| crystal | symmetry | case | theory | remark | axial ⁹¹Zr hyperfine coupling b (A∥ = a + 2b) [MHz] |
|---|---|---|---|---|---|
| monoclinic ZrO$_{2}$ | - | Y$_{Zr}$ center, charge 0, spin 1/2, about C1 symmetry, nucleus: Zr with 7 O at 2.06 to 2.19 Å, 2.19 Å from the atom with the most spin | r²SCAN on HSE06 geometries | a lower, rearranged state exists; the isotropic part lacks core polarization; in a test radical the isotropic part was over 25% off the all-electron value | 0.42 |
| ordered Hf$_{0.5}$Zr$_{0.5}$O$_{2}$ | Pc | V$_{O}$–Ga$_{Hf}$ pair, polar orthorhombic phase, Hf and Zr in alternate (001) planes, charge 0, spin 1/2, on the O site with 2 Hf and 1 Zr at a mean 2.11 Å, about C1 symmetry, nucleus: Zr with 6 O at 2.01 to 2.19 Å, 3.98 Å from the atom with the most spin | HSE06 | this charge is never the stable one; the isotropic part lacks core polarization | -3.14 |